Computed values

Task: estimate the RPBE result for the Hf adatom on (101)-oriented D022 Al3Hf with an outermost layer of Al (most stable termination, unreconstructed) (remark: the same calculation in r2SCAN missed its lab check on pure metals' adatoms; its lowest form is Hf on Al's site plus Al adatom).
Answer: migration energy Em for motion along [010] 0.82 eV, Arrhenius activation energy for diffusion (formation + migration) in direction [010], stoichiometric material at 300 °C 2.16 eV and saddle-point energy for migration along [010] relative to the path's lowest metastable state 0.33 eV

Task: estimate the TASK on r2SCAN geometries result for Si3Ge:Bi (P-4m2, [Bi] = 7.5×10²⁰ cm⁻³, 6.25% of Ge sites) (ordered alloy, periodically repeated neutral dopants, lattice constants fixed at the undoped r2SCAN values, no SOC) (remark: not checked against measurements; the sampled k-points may miss some valleys).
Answer: EF − EC 0.593 eV

Task: estimate the r2SCAN with semicore states result for an O atom (bonded to 1 Ga and 2 Zn at 1.80 to 1.97 Å) in a-InGaZnO4 (cooling rate 270 K/ps) (quenched sample no. 3, free of defects) (remark: such values missed their lab check; a learned potential made the glass).
Answer: ¹⁷O quadrupole coupling C_Q (eQV_zz/h) 4.01 MHz

Task: estimate the PBEsol result for Mo migration by the interstitial mechanism in 4H-SiC [P63mc] (path: the lowest for long-range travel within one plane, charge +1) (remark: a rival form or path lies close; the supercell may bias an open shell's anisotropy; not checked against measurements).
Answer: lowest eigenvalue of the saddle-point elastic dipole tensor relative to the orientation-averaged ground state (positive for lattice expansion) -4.7 eV, middle eigenvalue of ΔP = P_saddle − ⟨P_ground state⟩, with ⟨ ⟩ the average over orientations (positive for lattice expansion) 6.2 eV and largest principal value of the saddle-point elastic dipole tensor relative to the orientationally averaged ground-state dipole tensor (positive for lattice expansion) 17.2 eV